First-principles data

When a Ga atom (bonded to 5 O; to 4 O without the defect; 3.28 Å from the defect) at an O vacancy (charge +2; the missing O was bonded to 2 Ga and 1 Zn; nearest metals Zn at 1.6 Å, Ga at 2.3 Å, Ga at 2.3 Å, Ga at 2.6 Å and Ga at 3.2 Å) in amorphous InGaZnO₄ is calculated with LAK on r2SCAN geometries (remark: such values missed their lab check; a learned potential made the glass), the gallium-71 quadrupolar coupling C_Q is -11.9 MHz.